Task: estimate the PBEsol result for Pd4S4SeTe3 (space group P1).
Answer: PdSeS–PdTeS mixing energy (Pca21 endmembers as reference) 6.512 meV atom⁻¹

Task: estimate the PBEsol result for the (110) surface of Au (space group Im-3m) (11.7 Å film) (remark: doubtful: it includes the strain energy of another functional's geometry).
Answer: surface energy γ 1.10 J/m2
Experimentally, Au (Fm-3m) has a mean surface energy of 1.37 J/m² (measurement temperature uncertain).

Q: What does PBE give for a film with its surfaces parallel to the (010) planes of GaSiTi2 (around 10 Å in thickness, indices relative to the ordered structure's axes, outermost Ga exchanged for Al)?
A: The work function is 4.25 eV.

Q: What does r2SCAN give for a film with its surfaces parallel to the (11-20) planes of As2CdSi (around 8 Å in thickness, indices relative to the ordered structure's axes, outermost As exchanged for Bi)?
A: The ionisation energy is 4.60 eV.

Task: estimate the PBEsol result for zircon-type ScAsO4 (space group I41/amd).
Answer: mean atomic volume 11.6 Å3/atom

Task: estimate the PBEsol result for the hcp Tb(0001) surface (thickness t = 5.6 Å).
Answer: surface energy γ 0.98 J/m2

Q: What does PBEsol give for the (110) surface of bct Sn (space group I4/mmm) (5.0 Å film) (remark: doubtful: it includes the strain energy of another functional's geometry)?
A: The surface energy γ is 0.38 J/m2.
When Sn (phase not stated) is measured, the mean surface energy is 0.685 J/m² (at high temperature, zero creep).

Q: What does HSE06 give for LaOBiTe2 (space group P4/nmm)?
A: The calculated minimum direct band gap is 1.082 eV.

Q: What does vdW-DF-cx give for CIY (space group C2/m) (remark: doubtful: it includes the strain energy of another functional's geometry)?
A: The formation energy is -1.11 eV/atom.

Task: estimate the LDA result for the (001) surface of CrB-type CaSi (space group Cmcm) (7.7 Å film).
Answer: near-Fermi-level density of states (DOS, window half-width ≈ 0.2 eV) 0.508 states/eV per atom

Q: What does PET-MAD-S 1.6 (machine-learned potential) give for Mo3N2Ti (space group Imm2)?
A: The G_VRH is 109.7 GPa and the VRH-averaged elastic modulus E is 287.6 GPa.

Q: What does PBE+D3(BJ) give for a 2D sheet of epsilon-InSe (1-layer)?
A: The formation energy is -0.41 eV/atom.

Q: What does MACE-MPA-0 (machine-learned potential) give for Sb substituting for Si (site 7 of 8) in SiGe (space group P21) (1 in 16)?
A: The substitutional energy is 0.48 eV.

Q: What does PBEsol give for TiNiSi2 (space group Pmmn)?
A: The lowest Γ-point phonon frequency excluding acoustic modes (imaginary reported as negative) is 137.0 cm⁻¹.

Task: estimate the PBE result for YRe2GeC (space group Cmcm).
Answer: near-Fermi-level density of states (DOS, window half-width ≈ 0.4 eV) 0.554 states/eV per atom

Q: What does SCAN give for Ti-site Bi in columbite O2Ti (1 of 8 replaced) (remark: doubtful: it includes the strain energy of another functional's geometry)?
A: The substitutional energy is 8.35 eV.